Computed values

Formula	Case	Method	Remark	O 1s XPS binding energy shift (initial-state approximation) referenced to the mean of all O sites in the defect-free film [eV]	O 1s binding energy shift without final-state effects, relative to the same atom in the absence of the defect [eV]
low-density a-InGaZnO4 (ρ = 4.75 g/cm³)	O atom (bonded to 2 In and 1 Ga; 3.30 Å from the defect) at an O vacancy (charge +2; the missing O was bonded to 3 In; nearest metals In at 2.4 Å, In at 2.6 Å, In at 2.9 Å, Zn at 3.1 Å and In at 4.0 Å)	DFT-r2SCAN	not checked against measurements; a learned potential made the glass; without the cell's charged background, about 0.2 eV higher per unit of positive charge; with the core hole its sign may differ	0.48	0.41
a-InGaZnO (In:Ga:Zn = 5:1:3)	O atom (bonded to 2 In and 2 Zn; 3.96 Å from the defect) at an O vacancy (charge +2; the missing O was bonded to 3 In and 1 Zn; nearest metals Zn at 2.1 Å, In at 2.5 Å, In at 2.8 Å, In at 2.9 Å and Zn at 3.2 Å)	DFT-r2SCAN	not checked against measurements; a learned potential made the glass; includes a lasting rearrangement of the glass; without the cell's charged background, about 0.2 eV higher per unit of positive charge; with the core hole its sign may differ	-0.25	-0.32
a-InGaZnO (In:Ga:Zn = 3:1:1)	O atom (bonded to 2 In and 2 Zn; 3.38 Å from the defect) at an O vacancy holding one H (charge -1; as H on metal; the missing O was bonded to 2 In and 1 Zn; nearest metals Ga at 1.1 Å, Zn at 1.8 Å, Zn at 2.0 Å, In at 3.3 Å and Zn at 3.4 Å)	DFT-r2SCAN	not checked against measurements; a learned potential made the glass; it may ionize in a larger cell; metals trap two of the electrons, and in HSE06 such forms are almost never as stable as charge +1; without the cell's charged background, about 0.2 eV higher per unit of positive charge; with the core hole its sign may differ	-0.03	0.23
a-InGaZnO (In:Ga:Zn = 2:1:2)	O atom (bonded to 4 In; 2.57 Å from the defect) at interstitial H (charge -1; as H on metal; nearest metals Ga at 1.7 Å, In at 1.9 Å, In at 3.0 Å, Ga at 3.0 Å and In at 3.2 Å)	DFT-r2SCAN	not checked against measurements; a learned potential made the glass; usually not the lowest form at this charge; without the cell's charged background, about 0.2 eV higher per unit of positive charge; with the core hole its sign may differ	0.02	-0.16
a-InGaZnO (In:Ga:Zn = 5:1:6)	O atom (bonded to 1 In, 1 Ga and 1 Zn; 3.85 Å from the defect) at an O vacancy holding two H (charge 0; as two H on metals; the missing O was bonded to 2 In and 1 Ga; nearest metals Ga at 1.8 Å, In at 2.1 Å, Zn at 3.0 Å, In at 3.2 Å and Zn at 3.4 Å)	DFT-r2SCAN	not checked against measurements; a learned potential made the glass; includes a lasting rearrangement of the glass; with the core hole its sign may differ	-0.41	-0.33
a-InGaZnO (In:Ga:Zn = 2:2:1)	O atom (bonded to 1 In, 1 Ga and 1 Zn; 3.36 Å from the defect) at interstitial H (charge +1; as a hydroxyl; nearest metals In at 2.6 Å, Ga at 2.6 Å, In at 2.7 Å, Ga at 2.7 Å and Ga at 3.0 Å)	DFT-r2SCAN	not checked against measurements; a learned potential made the glass; without the cell's charged background, about 0.2 eV higher per unit of positive charge; with the core hole its sign may differ	0.25	0.17
a-InGaZnO (In:Ga:Zn = 2:3:1)	O atom (bonded to 1 In, 2 Ga and 1 Zn; 3.45 Å from the defect) at interstitial H (charge +1; as a hydroxyl; nearest metals Ga at 2.4 Å, Zn at 2.8 Å, In at 2.8 Å, In at 3.4 Å and In at 3.5 Å)	DFT-r2SCAN	not checked against measurements; a learned potential made the glass; without the cell's charged background, about 0.2 eV higher per unit of positive charge; with the core hole its sign may differ	0.32	0.18
amorphous In-Ga-Zn oxide (In:Ga:Zn = 4:1:1)	O atom (bonded to 4 In; 3.37 Å from the defect) at an O vacancy (charge 0; the missing O was bonded to 3 In and 1 Zn; nearest metals Zn at 1.9 Å, In at 2.0 Å, In at 2.1 Å, In at 2.3 Å and In at 3.7 Å)	DFT-r2SCAN	not checked against measurements; a learned potential made the glass; it may ionize in a larger cell; with the core hole its sign may differ	0.39	-0.05
In-Ga-O in the amorphous phase (In:Ga at. ratio 3:1)	O atom (bonded to 3 In; 3.70 Å from the defect) at an O vacancy (charge +2; the missing O was bonded to 3 In and 1 Ga; nearest metals In at 2.4 Å, In at 2.4 Å, In at 2.7 Å, Ga at 3.0 Å and Ga at 3.5 Å)	DFT-r2SCAN	not checked against measurements; a learned potential made the glass; includes a lasting rearrangement of the glass; without the cell's charged background, about 0.2 eV higher per unit of positive charge; with the core hole its sign may differ	-0.17	-0.24
a-InGaZnO (In:Ga:Zn = 1:2:1)	O atom (bonded to 3 Ga; 2.88 Å from the defect) at an O vacancy (charge +2; the missing O was bonded to 1 In and 2 Ga; nearest metals In at 1.8 Å, Ga at 2.1 Å, Ga at 2.9 Å, Zn at 3.2 Å and Ga at 3.3 Å)	DFT-r2SCAN	not checked against measurements; a learned potential made the glass; without the cell's charged background, about 0.2 eV higher per unit of positive charge; with the core hole its sign may differ	-0.20	-0.04
amorphous In-Ga-Zn oxide (In:Ga:Zn = 3:1:2)	O atom (bonded to 3 In and 1 Zn; 2.89 Å from the defect) at an O vacancy holding one H (charge +1; as H on metal; the missing O was bonded to 3 In and 1 Zn; nearest metals Zn at 1.8 Å, In at 2.1 Å, In at 2.5 Å, In at 2.6 Å and Zn at 3.6 Å)	DFT-r2SCAN	not checked against measurements; a learned potential made the glass; without the cell's charged background, about 0.2 eV higher per unit of positive charge; with the core hole its sign may differ	-0.09	-0.04
amorphous In-Ga oxide (In:Ga = 1:2)	O atom (bonded to 1 In and 3 Ga; 2.56 Å from the defect) at an O vacancy holding one H (charge +1; as H on metal; the missing O was bonded to 2 In and 2 Ga; nearest metals Ga at 1.8 Å, Ga at 2.2 Å, In at 2.3 Å, In at 2.7 Å and Ga at 3.5 Å)	DFT-r2SCAN	not checked against measurements; a learned potential made the glass; includes a lasting rearrangement of the glass; without the cell's charged background, about 0.2 eV higher per unit of positive charge; with the core hole its sign may differ	0.62	0.44
amorphous In-Ga-Zn oxide (In:Ga:Zn = 1:3:2)	O atom (bonded to 1 In and 2 Zn; 3.90 Å from the defect) at interstitial H (charge +1; as a hydroxyl; nearest metals Zn at 2.5 Å, In at 2.7 Å, Zn at 2.8 Å, Ga at 3.0 Å and Zn at 3.0 Å)	DFT-r2SCAN	not checked against measurements; a learned potential made the glass; without the cell's charged background, about 0.2 eV higher per unit of positive charge; with the core hole its sign may differ	-0.30	0.07
Ga-Zn-O in the amorphous phase (Ga:Zn at. ratio 1:1)	O atom (bonded to 1 Ga and 3 Zn; 2.98 Å from the defect) at interstitial H (charge -1; as H on metal; nearest metals Zn at 1.6 Å, Ga at 2.6 Å, Zn at 2.6 Å, Zn at 3.0 Å and Ga at 3.1 Å)	DFT-r2SCAN	not checked against measurements; a learned potential made the glass; usually not the lowest form at this charge; without the cell's charged background, about 0.2 eV higher per unit of positive charge; with the core hole its sign may differ	0.19	-0.17
In-Ga-O in the amorphous phase (In:Ga at. ratio 1:1)	O atom (bonded to 2 In and 1 Ga; to 3 In and 1 Ga without the defect; 2.73 Å from the defect) at interstitial H (charge -1; as H on metal; nearest metals In at 1.9 Å, In at 2.0 Å, Ga at 2.6 Å, In at 2.9 Å and Ga at 3.4 Å)	DFT-r2SCAN	not checked against measurements; a learned potential made the glass; usually not the lowest form at this charge; includes a lasting rearrangement of the glass; without the cell's charged background, about 0.2 eV higher per unit of positive charge; with the core hole its sign may differ	0.20	-0.24
In-Zn-O in the amorphous phase (In:Zn at. ratio 1:1)	O atom (bonded to 3 In and 1 Zn; 2.72 Å from the defect) at an O vacancy holding two H (charge 0; as two H on metals; the missing O was bonded to 4 In; nearest metals In at 2.1 Å, In at 2.1 Å, In at 2.3 Å, In at 2.5 Å and In at 3.5 Å)	DFT-r2SCAN	not checked against measurements; a learned potential made the glass; includes a lasting rearrangement of the glass; with the core hole its sign may differ	0.05	0.32
a-InGaZnO (In:Ga:Zn = 1:1:4)	O atom (bonded to 3 In and 1 Ga; 3.94 Å from the defect) at interstitial H (charge +1; as a hydroxyl; nearest metals Ga at 2.5 Å, Zn at 2.5 Å, Zn at 2.6 Å, Zn at 2.7 Å and In at 2.8 Å)	DFT-r2SCAN	not checked against measurements; a learned potential made the glass; without the cell's charged background, about 0.2 eV higher per unit of positive charge; with the core hole its sign may differ	0.35	0.23
a-InGaZnO (In:Ga:Zn = 10:1:1)	O atom (bonded to 3 In; 3.43 Å from the defect) at an O vacancy holding one H (charge +1; as H on metal; the missing O was bonded to 3 In; nearest metals In at 1.9 Å, In at 2.2 Å, In at 2.8 Å, In at 3.3 Å and In at 3.6 Å)	DFT-r2SCAN	not checked against measurements; a learned potential made the glass; without the cell's charged background, about 0.2 eV higher per unit of positive charge; with the core hole its sign may differ	-0.25	0.16
a-InGaZnO (In:Ga:Zn = 2:1:1)	O atom (bonded to 4 In; 3.92 Å from the defect) at an O vacancy holding one H (charge -1; as H on metal; the missing O was bonded to 3 In and 1 Zn; nearest metals In at 2.0 Å, In at 2.1 Å, Zn at 2.3 Å, In at 2.5 Å and Zn at 3.3 Å)	DFT-r2SCAN	not checked against measurements; a learned potential made the glass; it may ionize in a larger cell; metals trap two of the electrons, and in HSE06 such forms are almost never as stable as charge +1; includes a lasting rearrangement of the glass; without the cell's charged background, about 0.2 eV higher per unit of positive charge; with the core hole its sign may differ	0.13	-0.16
In-Zn-O in the amorphous phase (In:Zn at. ratio 1:3)	O atom (bonded to 3 Zn; 3.33 Å from the defect) at an O vacancy (charge +2; the missing O was bonded to 4 Zn; nearest metals Zn at 2.4 Å, Zn at 2.5 Å, Zn at 2.5 Å, Zn at 2.6 Å and Zn at 2.8 Å)	DFT-r2SCAN	not checked against measurements; a learned potential made the glass; without the cell's charged background, about 0.2 eV higher per unit of positive charge; with the core hole its sign may differ	-0.43	0.33
a-InGaZnO (In:Ga:Zn = 2:1:3)	O atom (bonded to 3 In and 1 Ga; 3.51 Å from the defect) at an O vacancy (charge +2; the missing O was bonded to 1 In and 2 Zn; nearest metals Zn at 2.2 Å, Zn at 2.3 Å, In at 2.4 Å, Zn at 3.1 Å and In at 3.1 Å)	DFT-r2SCAN	not checked against measurements; a learned potential made the glass; without the cell's charged background, about 0.2 eV higher per unit of positive charge; with the core hole its sign may differ	0.76	0.28
amorphous In-Ga-Zn oxide (In:Ga:Zn = 1:1:2)	O atom (bonded to 1 Ga and 2 Zn; 3.05 Å from the defect) at an O vacancy (charge 0; the missing O was bonded to 1 In, 1 Ga and 1 Zn; nearest metals Ga at 1.4 Å, In at 1.8 Å, Zn at 2.4 Å, Zn at 3.2 Å and Zn at 3.3 Å)	DFT-r2SCAN	not checked against measurements; a learned potential made the glass; with the core hole its sign may differ	-0.20	0.08